Simulation summary

With r²SCAN, we obtain for SmNiBN (P4/nmm) a volumetric mass density of 8.12 g/cm³, an energy above the convex hull of competing phases of -22 meV/atom and a density of states at the Fermi energy of 0.38 per eV per atom.
With r²SCAN, we obtain for PbMoO4 (lead molybdate) (#141) a volumetric mass density of 5.93 g/cm³, an energy above the convex hull of competing phases of 43 meV/atom and a cohesive energy per atom of 5.23 eV atom⁻¹. Measurements on PbMoO4 (wulfenite, tetragonal, I41/a) find a density of 6.816 g/cm³ (X-ray).
Calculations on Bi4Po2S (R-3m) with optB86b-vdW yield a volumetric mass density of 9.10 g/cm³, an energy above the convex hull of competing phases of 7 meV/atom and a density of states at the Fermi energy of 0.02 per eV per atom.
Calculations on LiTi6N7 (R-3) with r²SCAN yield a volumetric mass density of 4.99 g/cm³, an energy above the convex hull of competing phases of -7 meV/atom, a cohesive energy per atom of 6.37 eV atom⁻¹ and a density of states at the Fermi energy of 0.29 per eV per atom.
With r²SCAN, we obtain for Zn2AuAlTe4 (#121) a volumetric mass density of 6.13 g/cm³, an energy above the convex hull of competing phases of 24 meV/atom and a cohesive energy per atom of 2.84 eV atom⁻¹.
With r²SCAN, we obtain for BeSiP2 (#122) a volumetric mass density of 2.46 g/cm³, an energy above the convex hull of competing phases of -153 meV/atom and a cohesive energy per atom of 4.27 eV atom⁻¹.
With r2SCAN+rVV10, we obtain for KVO3 (potassium metavanadate) (#57) a volumetric mass density of 3.02 g/cm³, an energy above the convex hull of competing phases of -21 meV/atom and a cohesive energy per atom of 5.45 eV atom⁻¹. Measurements on it find a density of 2.848 g/cm³ (orthorhombic, calculated from measured cell, X-ray density).
With r2SCAN+U, we obtain for HfVO3 (#62) a volumetric mass density of 8.28 g/cm³ and an energy above the convex hull of competing phases of 115 meV/atom.
With r²SCAN, we obtain for MgPtH2 (#166) a volumetric mass density of 8.48 g/cm³, a cohesive energy per atom of 3.42 eV atom⁻¹ and a density of states at the Fermi energy of 0.101 per eV per atom.
Calculations on ZnBe4Te5 (#160) with r2SCAN+rVV10 yield a volumetric mass density of 5.22 g/cm³, an energy above the convex hull of competing phases of 18 meV/atom and a cohesive energy per atom of 3.43 eV atom⁻¹.
Calculations on Mg16Cr3S19 (#139) with r²SCAN yield a volumetric mass density of 2.91 g/cm³, an energy above the convex hull of competing phases of 8 meV/atom, a cohesive energy per atom of 4.01 eV atom⁻¹ and a density of states at the Fermi energy of 0.07 per eV per atom.
Calculations on BiTe5 (#63) with rev-vdW-DF2 yield a volumetric mass density of 7.09 g/cm³, an energy above the convex hull of competing phases of 61 meV/atom and a density of states at the Fermi energy of 0.52 per eV per atom.
With r²SCAN, we obtain for K4PbGe3 (#82) a volumetric mass density of 3.60 g/cm³, an energy above the convex hull of competing phases of 18 meV/atom and a cohesive energy per atom of 2.52 eV atom⁻¹.
Calculations on NiGe2O5 (R3) with r2SCAN+U yield a volumetric mass density of 4.98 g/cm³.
Calculations on ZnBe2N2 (#166) with r²SCAN yield a volumetric mass density of 4.17 g/cm³, an energy above the convex hull of competing phases of 112 meV/atom and a cohesive energy per atom of 4.44 eV atom⁻¹.
With r2SCAN+rVV10, we obtain for MoCoGa (#216) a volumetric mass density of 8.65 g/cm³, an energy above the convex hull of competing phases of 105 meV/atom and a cohesive energy per atom of 4.75 eV atom⁻¹.
With r²SCAN, we obtain for CaAu2 (#227) a volumetric mass density of 11.32 g/cm³, a cohesive energy per atom of 3.60 eV atom⁻¹ and a density of states at the Fermi energy of 0.485 per eV per atom.
With r2SCAN+rVV10, we obtain for AgGaHfS4 (Imma) a volumetric mass density of 5.56 g/cm³, an energy above the convex hull of competing phases of 154 meV/atom, a cohesive energy per atom of 4.57 eV atom⁻¹ and a density of states at the Fermi energy of 0.13 per eV per atom.
With r2SCAN+D4, we obtain for Li6BiTe2 (#164) a volumetric mass density of 4.03 g/cm³, an energy above the convex hull of competing phases of 73 meV/atom and a density of states at the Fermi energy of 0.19 per eV per atom.
Calculations on WSCl2 (#12) with r2SCAN+U+rVV10 yield a volumetric mass density of 4.99 g/cm³ and an energy above the convex hull of competing phases of 97 meV/atom.
With revTPSS, we obtain for ScZr4Pd5Pt10 (#83) a volumetric mass density of 15.21 g/cm³ and a density of states at the Fermi energy of 0.11 per eV per atom.
With r²SCAN, we obtain for Os4Ga2Al2Ge3 (#116) a volumetric mass density of 11.98 g/cm³, an energy above the convex hull of competing phases of 38 meV/atom and a cohesive energy per atom of 5.41 eV atom⁻¹.
With r²SCAN, we obtain for MoSi (P-6m2) a volumetric mass density of 6.97 g/cm³, an energy above the convex hull of competing phases of 171 meV/atom, a cohesive energy per atom of 5.41 eV atom⁻¹ and a density of states at the Fermi energy of 0.37 per eV per atom.
Calculations on Hf3Zr2C2 (#8) with r²SCAN yield a volumetric mass density of 10.15 g/cm³, an energy above the convex hull of competing phases of 20 meV/atom, a cohesive energy per atom of 7.21 eV atom⁻¹ and a density of states at the Fermi energy of 0.42 per eV per atom.
With r2SCAN+rVV10, we obtain for Ba3N (P63/mcm) a volumetric mass density of 3.95 g/cm³, an energy above the convex hull of competing phases of -5 meV/atom, a cohesive energy per atom of 3.35 eV atom⁻¹ and a density of states at the Fermi energy of 0.68 per eV per atom.
With r²SCAN, we obtain for Sc2Pt6Zn11 (#166) a volumetric mass density of 11.29 g/cm³, an energy above the convex hull of competing phases of 111 meV/atom, a cohesive energy per atom of 3.62 eV atom⁻¹ and a density of states at the Fermi energy of 0.38 per eV per atom.
Calculations on CsTl3Br4 (Pm-3m) with r2SCAN+rVV10 yield a volumetric mass density of 5.71 g/cm³, an energy above the convex hull of competing phases of 60 meV/atom and a cohesive energy per atom of 2.89 eV atom⁻¹.
With GGA-PBEsol, we obtain for Tc2CuIn8 (#123) a volumetric mass density of 7.98 g/cm³, an energy above the convex hull of competing phases of 33 meV/atom and a density of states at the Fermi energy of 0.68 per eV per atom.
Calculations on Lu2IrB2 (#127) with r²SCAN yield a volumetric mass density of 13.21 g/cm³, an energy above the convex hull of competing phases of 155 meV/atom, a cohesive energy per atom of 6.34 eV atom⁻¹ and a density of states at the Fermi energy of 0.30 per eV per atom.
With r2SCAN+rVV10, we obtain for KHg2NbMo2Te2Se4 (Amm2) a volumetric mass density of 7.41 g/cm³, an energy above the convex hull of competing phases of 27 meV/atom and a cohesive energy per atom of 3.74 eV atom⁻¹.
With r²SCAN, we obtain for Mg2B2N (#166) a volumetric mass density of 2.78 g/cm³, an energy above the convex hull of competing phases of 285 meV/atom, a cohesive energy per atom of 4.44 eV atom⁻¹ and a density of states at the Fermi energy of 0.31 per eV per atom.
With r2SCAN+rVV10, we obtain for BaSi2 (barium disilicide) (#141) a volumetric mass density of 4.20 g/cm³, an energy above the convex hull of competing phases of 51 meV/atom, a cohesive energy per atom of 4.37 eV atom⁻¹ and a density of states at the Fermi energy of 0.33 per eV per atom. When BaSi2 (orthorhombic BaSi2 type, Pnma) is measured, the density is 3.54 g/cm³.